Computed values

Task: estimate the r2SCAN+rVV10 result for a top La atom (originally bonded to 8 Cl) carrying 1 hfac (the surface has 1 Cl fewer) on (101̄0) surface of LaCl₃ (simulation cell with a 1.96 nm² cross-section parallel to the surface).
Answer: atoms-in-molecules (AIM) Bader charge of La 2.18 e, combined Bader charge of the ligands -0.76 e, outward atomic displacement of La 0.05 Å, shortest bond distance from the La atom to the surface 2.90 Å and number of remaining La–surface bonds 7

Q: What does DFT-r2SCAN give for La substituting for Ga (LaGa) in ordered Ga₀.₁₂₅Al₀.₈₇₅N (Cm, no. 8) (alloy with an ordered atomic arrangement)?
A: The Bader charge of the La atom in charge state 0 is 1.79 e.

Task: estimate the r2SCAN+rVV10 result for a top La atom (originally bonded to 9 F) carrying 1 hfac (the surface has 1 F fewer) on (0001) surface of LaF₃ (simulation cell with a 1.33 nm² cross-section parallel to the surface).
Answer: atoms-in-molecules (AIM) Bader charge of La 2.39 e, combined Bader charge of the ligands -0.80 e, outward atomic displacement of La 0.05 Å, shortest bond distance from the La atom to the surface 2.41 Å and number of remaining La–surface bonds 8

Task: estimate the DFT-r2SCAN result for La substituting for Hf (LaHf) in ordered Hf₀.₅Zr₀.₅O₂ (P1̄, no. 2) (alloy with an ordered atomic arrangement).
Answer: Bader charge of the La atom in charge state +1 2.13 e and Bader charge of the La atom in charge state -1 2.13 e

Q: What does LAK give for La on Ti's site in a stack of monoclinic HfO₂(010) between TiN(001) electrodes with 3.7 more O per nm² (interface 1, first electrode layer from the oxide, 5 nitrogen and 1 oxygen neighbours, N = 9.4×10¹³ cm⁻²) (remark: one site in one model)?
A: The atoms-in-molecules (AIM) net charge on the lanthanum atom is 1.94 e.

Q: What does r2SCAN+rVV10 give for a top La atom (originally bonded to 6 O) carrying 1 acac (the surface has 1 H on its O atoms) on pristine hexagonal La₂O₃(0001) (simulation cell with a 1.20 nm² cross-section parallel to the surface)?
A: The atoms-in-molecules (AIM) Bader charge of La is 2.08 e, the combined Bader charge of the ligands is -0.84 e, the outward atomic displacement of La is -0.03 Å, the shortest bond distance from the La atom to the surface is 2.31 Å and the number of remaining La–surface bonds is 6.